vdW-DF-C09 predicts that cubic perovskite BaMoO₃ (biaxial ε∥ = +2%, (110) plane) (remark: doubtful: the k-mesh, or the interpolation on it, may be too coarse) has a DOS within ~0.2 eV of EF of 0.393 states/eV per atom. MS2 gives rock-salt silicon carbide a DOS within ~0.2 eV of EF of 0.120 states/eV per atom. AM05 gives TaNb3C4 [Pmm2] a DOS within ~0.2 eV of EF of 0.455 states/eV per atom. r2SCAN predicts that yuanjiangite (AuSn) has a DOS within ~0.2 eV of EF of 0.311 states/eV per atom and a mean carrier speed at the Fermi energy of 11.88 10⁵ m/s. r2SCAN predicts that hexagonal nickel selenide (at a pressure of 2.5 GPa) has a DOS within ~0.2 eV of EF of 0.624 states/eV per atom and a mean carrier speed at the Fermi energy of 4.140 10⁵ m/s. r2SCAN gives hexagonal CrP (chromium phosphide) [P6₃/mmc] a DOS within ~0.2 eV of EF of 0.526 states/eV per atom and a mean carrier speed at the Fermi energy of 3.909 10⁵ m/s. PBEsol predicts that gamma-titanium aluminide [P4/mmm] (at a pressure of 1.5 GPa) has a DOS within ~0.2 eV of EF of 0.900 states/eV per atom and a mean carrier speed at the Fermi energy of 3.702 10⁵ m/s. r2SCAN predicts that B2 osmium monosilicide (remark: doubtful) has a DOS within ~0.2 eV of EF of 0.141 states/eV per atom.